Calculated properties

the study of a defect (r²SCAN, against HSE06's band edges, with one trapped carrier's self-interaction removed) predicts that Li on Zn's site in CdZn3Se4 (P-43m) has a defect formation energy at mid-gap under the most favorable growth conditions of 0.08 eV.
the study of a defect (r²SCAN, against HSE06's band edges) gives a missing gallium atom in beta-Ga2O3 a defect formation energy at mid-gap under the most favorable growth conditions of 5.12 eV.
the study of a defect (r²SCAN, against HSE06's band edges) predicts that a cobalt atom occupying an aluminum lattice site in wurtzite AlN has a defect formation energy at mid-gap under the most favorable growth conditions of 2.26 eV, a defect emission peak energy of 2.49 eV and a classical carrier capture barrier ΔEb of 2.62 eV.